Simulation summary

rev-vdW-DF2 run on Al(CH3)ClF* → Al(CH3)Cl* + F* on Al/Ru-terminated RuAl(110) (remark: this method puts whole depositions too far uphill) finished: ΔE_rxn (species adsorbed separately) = 0.60 eV
BEEF-vdW on rev-vdW-DF2 geometries run on bare Mo(110), ordered monolayer of the carboxylic acid C19H38O2 (R-COOH → RCOO* + ½ H2, R = octadecyl) (remark: not checked against measurements; a small difference, which magnifies errors; at one density or more, a carboxylate has bent over, and binds through its carbon too) finished: reaction energy per additional molecule as coverage goes from 4.09 to 4.77 nm⁻² (negative if favourable) = -3.2 eV
transition-state theory on rev-vdW-DF2//r2SCAN+rVV10 run on OH-terminated amorphous InGaZnO4 (6.9 OH nm⁻²), reaction O-H* + SiMe3(NHSiMe3) → O-SiMe3* + SiMe3(NH2) (first ligand exchange), 1.16 nm² supercell (remark: r2SCAN+rVV10 missed its lab check on barriers; one patch of a glass that a learned potential made) finished: log_10 k(100 °C) for barrier crossing by the adsorbed reactant (k in s⁻¹) = -2.7, log_10 k(200 °C) for barrier crossing by the adsorbed reactant (k in s⁻¹) = 0.4, log_10 k(300 °C) for barrier crossing by the adsorbed reactant (k in s⁻¹) = 2.3, log_10 k(400 °C) for barrier crossing by the adsorbed reactant (k in s⁻¹) = 3.7
LAK on r2SCAN geometries run on amorphous indium gallium zinc oxide with an atomic ratio of In:Ga:Zn = 3:2:1, Ga atom (neighbours O at 1.83, 1.84, 2.06 and 2.30 Å; H at 1.59 Å; nearest metal Zn at 3.00 Å; 1.59 Å from the defect) at an O vacancy holding one H (charge -1; as H on metal; the missing O was bonded to 2 In and 2 Ga; nearest metals Ga at 1.6 Å, In at 2.1 Å, Ga at 2.2 Å, In at 2.8 Å and Zn at 3.4 Å) (remark: such values missed their lab check; a learned potential made the glass; it may ionize in a larger cell; metals trap two of the electrons, and in HSE06 such forms are almost never as stable as charge +1) finished: C_Q(⁷¹Ga) = 32.5 MHz, electric field gradient asymmetry parameter = 0.50
DD-PBE0 on HSE06 geometries run on α-quartz SiO2 (P3221), hafnium substituting for silicon neighboring zirconium substituting for silicon (Hf_{Si}–Zr_{Si}), charge -1, spin 1/2, about C1 symmetry, nucleus: O with 1 Si at 1.58 Å and 1 Hf at 1.95 Å, 3.7 Å from the atom with the most spin (remark: a lower, rearranged state exists) finished: isotropic part of the ¹⁷O hyperfine tensor = -23.9 MHz, anisotropic ¹⁷O hyperfine coupling constant b (A∥ = a + 2b) = -2.79 MHz, ¹⁷O quadrupole coupling constant = -3.11 MHz, integrated spin magnetization in the atom's Voronoi volume = 0.061 electrons
ωB97M-V//PBE0-D3(BJ) run on gas-phase reaction W(CO)5(NH3) → W(CO)4(NH3) + CO (remark: this method missed its lab check) finished: Gibbs free energy change of the reaction at 700 K and 1 bar = 50 kJ mol⁻¹
HSE run on zinc-blende GaAs (F-43m), N on As's site next to Sn on Ga's site, charge 0, spin 1/2, about C3v symmetry, nucleus: Ga with 4 As at 2.46 Å, 10.39 Å from the atom with the most spin, mean of 3 alike (remark: the isotropic part lacks core polarization) finished: principal value of A(⁶⁹Ga) closest to zero = 35.7 MHz, gallium-69 hyperfine parameter along the principal axis of second-strongest coupling = 36.1 MHz, ⁶⁹Ga principal hyperfine coupling constant (largest in magnitude) = 39.6 MHz
r²SCAN run on cubic ZnS (F-43m) doped with In on 3.12% of the Zn sites (8.0×10²⁰ cm⁻³), periodic neutral impurities, r2SCAN lattice of the undoped host (remark: not checked against measurements) finished: mean normal strain (εxx + εyy + εzz)/3 on freeing the cell = 0.494 %, solute lattice expansion coefficient (linear strain per solute number density) = 6.19 Å^3, calculated lattice-strain contribution to the doping-induced band gap change = -0.069 eV
r²SCAN run on a-InZnO (In:Zn = 1:1), In atom (bonded to 5 O; 2.95 Å from the defect) at interstitial H (charge +1; as a hydroxyl; nearest metals Zn at 2.3 Å, Zn at 2.3 Å, Zn at 2.6 Å, Zn at 2.9 Å and In at 3.0 Å) (remark: not checked against measurements; a learned potential made the glass; without the cell's charged background, about 0.2 eV higher per unit of positive charge; with the core hole its sign may differ) finished: In 1s XPS binding energy shift (initial-state approximation) referenced to the mean of all In sites in the defect-free film = 0.38 eV, initial-state In 1s core-level binding energy shift relative to the same atom in the defect-free structure = 0.09 eV
LAK on r2SCAN geometries run on amorphous In-Ga-Zn oxide (In:Ga:Zn = 2:1:3), O atom (bonded to 1 In and 3 Zn; 3.21 Å from the defect) at an O vacancy (charge 0; the missing O was bonded to 1 In and 3 Zn; nearest metals In at 1.4 Å, Zn at 1.9 Å, Zn at 2.0 Å, Zn at 2.2 Å and Zn at 3.2 Å) (remark: such values missed their lab check; a learned potential made the glass) finished: oxygen-17 quadrupolar coupling C_Q = 2.52 MHz
HSE06 (partly with r2SCAN force constants) + T-matrix and Boltzmann transport run on wurtzite ZnO, nitrogen substituting for oxygen (N_{O}), charge state +1, 2 unpaired electrons, free-carrier scattering neglected, defect concentration 1 × 10²⁰ cm⁻³ (remark: the same calculation in r2SCAN missed its lab check on dopants that give free carriers; the defect's scattering is probably a little low; leaves out scattering by the defect's spin or reorientation; from a small supercell, whose images affect the defect strongly; the longest shear waves are probably too slow) finished: mode-averaged phonon-defect scattering rate at 0.5 THz with only the interatomic force constants (IFCs) perturbed = 0.64 ns⁻¹, mode-averaged phonon-defect scattering rate at 1 THz with only the interatomic force constants (IFCs) perturbed = 13 ns⁻¹
rev-vdW-DF2 run on clean Si(111)-2 × 2 bearing adatoms, band of the symmetric Si-Cl stretch of Cl bonded to Si (mixed with the Si-Si stretch of SiH bonded to two Cl and Si; one mode per cell) at the reacting site after the step SiH2Cl2(g) → SiHCl2* + H* (at an adatom and the nearest rest atom (bare Si and bare Si)), cell area 1.5 nm² (remark: the product may have lower forms) finished: harmonic vibrational wavenumber ν̃ = 512 cm⁻¹
HISS run on C on Ga's site with added H near the interface of Si3N4 on the polar faces of GaN, 0.5 Å from the Si3N4/Ga-face GaN(0001) interface (interface 1), on the GaN side (remark: one site in one model; not checked against measurements) finished: ΔE_rxn for passivation at EF = (EC + EV)/2 of GaN (molecular H2 reservoir, negative = exothermic) = -1.35 eV
r2SCAN on PBEsol geometries run on Ag (Fm-3m), Sb on Ag's site at the 1/2⟨110⟩ edge dislocation, Burgers vector 1/2⟨110⟩, line along ⟨112⟩, glide plane (111), one defect per 9.9 Å of line (remark: this method missed its lab check) finished: Eb to the dislocation, positive if attractive = 0.23 eV
rev-vdW-DF2 run on CCCH2CH2CH(O)CO/Ir(100) adsorption system finished: shortest C–Ir bond length between adsorbate and surface = 2.01 Å, shortest O–Ir bond length between adsorbate and surface = 2.08 Å, length of the longest C-C bond within the adsorbed species = 1.57 Å, r_max(C–O), adsorbate-internal bonds = 1.42 Å
r²SCAN run on amorphous In-Ga-Zn oxide (In:Ga:Zn = 10:1:1), O atom (bonded to 3 In; 2.74 Å from the defect) at an O vacancy holding one H (charge -1; as H on metal; the missing O was bonded to 4 In; nearest metals In at 2.0 Å, In at 2.0 Å, In at 2.5 Å, In at 2.5 Å and Zn at 3.4 Å) (remark: not checked against measurements; a learned potential made the glass; it may ionize in a larger cell; metals trap two of the electrons, and in HSE06 such forms are almost never as stable as charge +1; without the cell's charged background, about 0.2 eV higher per unit of positive charge; with the core hole its sign may differ) finished: O 1s XPS binding energy shift (initial-state approximation) referenced to the mean of all O sites in the defect-free film = -0.27 eV, initial-state O 1s core-level binding energy shift relative to the same atom in the defect-free structure = 0.21 eV
binary-encounter-Bethe (BEB) theory on G0W0 levels//ωB97X-D3(BJ) run on gaseous Li(OAc), name: (acetato)lithium (remark: not checked against measurements) finished: total electron-impact ionization cross section at 12 eV = 0.389 Å², total electron-impact ionization cross section at 15 eV = 1.28 Å², total electron-impact ionization cross section at 20 eV = 3.37 Å², total electron-impact ionization cross section at 30 eV = 6.39 Å², total electron-impact ionization cross section at 50 eV = 9.09 Å², total electron-impact ionization cross section at 70 eV = 9.85 Å²
r2SCAN+rVV10 run on Au_4 on hydroxylated m-HfO2(-111) (2.3 terminal and 2.3 bridging OH groups per nm²), without surface reaction (remark: this method missed its lab check) finished: energy difference between heaped or upright and flat-lying structures (former minus latter) = 0.56 eV
r²SCAN run on TiTaN2 (I41/amd), Be on N's site, an ordered alloy finished: net Bader charge of beryllium = 0.06 e, Be magnetic moment = 0 μ_B, Ω_rel = 6.0 Å^3, shortest Be-Ti interatomic distance = 2.14 Å, shortest Be-Ta interatomic distance = 2.17 Å
HSE run on N_O defect near the Al2O3-on-GaN(0001) interface, amorphous Al2O3 side of interface 1, 1.1 Å in, GaN Ga face (0001), bonded to 2 Al + 1 Ga (remark: one site in one model; this method missed its lab check) finished: isotropic N-14 hyperfine coupling constant of the atom with the largest spin density, charge state +4 = 20.1 MHz
HSE06 on r2SCAN geometries run on OH/H-terminated Si0.5Ge0.5(100), OH on dimer Si and H on dimer Ge, on alternate sides of the row, recoil ejection of H from the surface, H atom 0.64 Å below the topmost atom, with 1 H-Ge bond to the surface, recoil along the outward surface normal, 1.22 nm² cell, 0 K (remark: not checked against measurements) finished: unrelaxed removal energy of neutral H (all atoms fixed) = 3.14 eV
RPBE run on F diffusion along the (11-24)[1-100] symmetric tilt grain boundary in hcp Ru (remark: the same calculation in r2SCAN missed its lab check) finished: diffusion activation energy along [1-100], including any defect formation = 1.27 eV, diffusion activation energy along [22-4-3], including any defect formation = 1.21 eV, activation energy in the easiest direction minus the bulk value = -0.74 eV, Qgb,min − Q_bulk + E_seg = -2.50 eV
LAK on r2SCAN geometries run on amorphous indium gallium zinc oxide with an atomic ratio of In:Ga:Zn = 4:1:1, O atom (bonded to 4 In and 1 Zn; 3.24 Å from the defect) at an O vacancy holding one H (charge -1; as H on metal; the missing O was bonded to 4 In; nearest metals In at 1.9 Å, In at 1.9 Å, In at 2.2 Å, In at 2.7 Å and In at 3.9 Å) (remark: such values missed their lab check; a learned potential made the glass; it may ionize in a larger cell; metals trap two of the electrons, and in HSE06 such forms are almost never as stable as charge +1) finished: oxygen-17 quadrupolar coupling C_Q = 1.19 MHz
binary-encounter-Bethe (BEB) theory on G0W0 levels//ωB97X-D3(BJ) run on gaseous InMe(SiMe3), name: methyl(trimethylsilyl)indium (remark: not checked against measurements) finished: total electron-impact ionization cross section at 8 eV = 0.425 Å², total electron-impact ionization cross section at 10 eV = 1.25 Å², total electron-impact ionization cross section at 12 eV = 2.33 Å², total electron-impact ionization cross section at 15 eV = 4.83 Å², total electron-impact ionization cross section at 20 eV = 9.92 Å², total electron-impact ionization cross section at 30 eV = 16.6 Å²
transition-state theory with Eckart tunneling on r2SCAN-D4//ωB97X-D3(BJ) run on gas-phase oxidative addition of CH4 to Ir(Me-amd)(CO) to give IrH(Me-amd)(CH3)(CO), Me-amd: N,N'-dimethylacetamidinate (remark: the same calculation in ωB97M-V missed its lab check on rates; in ωB97M-V at 300 °C it's limited by collisions, so only an upper bound; overstated, as the saddle lies below the reactants; may be far slower at low pressure) finished: common logarithm of the high-pressure limiting rate coefficient in cm³ molecule⁻¹ s⁻¹ at 100 °C = -9.2, common logarithm of the high-pressure limiting rate coefficient in cm³ molecule⁻¹ s⁻¹ at 200 °C = -9.2, common logarithm of the high-pressure limiting rate coefficient in cm³ molecule⁻¹ s⁻¹ at 300 °C = -9.2, common logarithm of the high-pressure limiting rate coefficient in cm³ molecule⁻¹ s⁻¹ at 400 °C = -9.1
G0W0@ωB97X-D3(BJ)//ωB97X-D3(BJ) run on gaseous SiH(SH), name: hydrido(sulfanyl)silicon (remark: not checked against measurements) finished: binding energy of the occupied level numbered 6 from the HOMO, degenerate sets counted once = 23.0 eV
HSE run on ZrSiO4 (I41/amd), F on O's site next to a vacancy of O, charge -2, spin 1/2, about Cs symmetry, nucleus: O with 1 Si at 1.73 Å and 2 Zr at 2.10 to 2.23 Å, 3.89 Å from the atom with the most spin, mean of 2 alike finished: Np↑ − Np↓ in the atom's PAW sphere = 0.003 electrons
RPBE + transition-state theory with a kT/h prefactor run on Si dangling bond back-bonded to three C atoms near the interface of SiO2 on the polar faces of 4H-SiC (model 3), 0.6 Å into the 4H-SiC from interface 1, the Si face, (0001), of 4H-SiC against SiO2, total charge 0, reaction: Si• + NH3 → Si-NH2 + H (remark: one path at one site in one model; the bonds that change differ from those named; the released atom ends up bonded, not free; not checked against measurements) finished: lg(kf/s⁻¹), ZPE-corrected, at 125 °C = 6.3, lg(kf/s⁻¹), ZPE-corrected, at 400 °C = 9.3, zero-point-corrected log10 of the reverse reaction rate in s⁻¹ at 125 °C = -3.8, zero-point-corrected log10 of the reverse reaction rate in s⁻¹ at 400 °C = 3.2
LAK on r2SCAN geometries run on amorphous indium gallium zinc oxide with an atomic ratio of In:Ga:Zn = 2:1:1, Ga atom (neighbours O at 1.81, 1.84 and 1.92 Å; H at 1.57 Å; nearest metal Zn at 3.03 Å; 1.57 Å from the defect) at an O vacancy with one H 2.4 Å away (charge 0; as H on metal; the missing O was bonded to 1 In and 2 Ga; the metals nearest to the vacant site are In at 1.8 Å, In at 2.4 Å, Ga at 2.6 Å, Zn at 3.0 Å and Ga at 3.5 Å) (remark: a learned potential made the glass; this form is never the stable one in HSE06) finished: s-projected atomic spin population (PAW sphere) = 0.002 electrons, np↑ − np↓ within the atomic PAW sphere = 0.004 electrons, l = 2 spin population in the atom's PAW augmentation sphere = 0.002 electrons
PBEsol with a finer k-mesh on r2SCAN+rVV10 geometries run on shorted capacitor of tetragonal (P42/nmc) HfO2 (100) between RuAl(110) electrodes, 8 cation planes thick, clamped to the polar phase's lattice, pseudocubic indices, fourfold axis in the plane along the polar phase's long axis, CsCl-type RuAl strained to fit the film, abrupt single-domain model (remark: the same calculation in HSE06 missed its lab check; the film's middle turned polar) finished: n-type Schottky barrier height ΦBn (mean of the two interfaces) = 1.26 eV, hole injection barrier averaged over the top and bottom electrodes = 3.09 eV
r2SCAN+rVV10 run on Ag adatom on V(110) (remark: this method missed its lab check on barriers; the slab's magnetism may be an artefact) finished: adatom migration barrier for hopping in the most favorable direction = 0.179 eV
HSE run on zinc-blende BN, carbon substituting for boron neighboring silicon substituting for boron (C_{B}–Si_{B}), charge +1, spin 1/2, about Cs symmetry, nucleus: B with 4 N at 1.55 to 1.61 Å, 2.58 Å from the atom with the most spin, mean of 2 alike (remark: this charge is never the stable one) finished: CQ(¹¹B) = 0.54 MHz, asymmetry parameter η = 0.15, integrated spin magnetization in the atom's Voronoi volume = 0.009 electrons, s-projected spin magnetization within the atom's PAW sphere = 0.001 electrons, Np↑ − Np↓ in the atom's PAW sphere = 0.005 electrons